Calculated properties

formula & symmetry & functional & magnetic moment [μB per atom] \\
\hline
YAgSe$_2$ & P-42$_1$m, No. 113 & DFT (r2SCAN) & 0.0 \\
Bi$_2$ZnTiO$_6$ (bismuth zinc titanate) & I4mm, No. 107 & DFT (r2SCAN) & 0.0 \\
CaAlTcO$_6$ & F-43m, No. 216 & DFT (r2SCAN) & 0.0 \\
AcTh$_2$BiSb$_2$ & P-3m1, No. 164 & DFT (r2SCAN) & 0.0 \\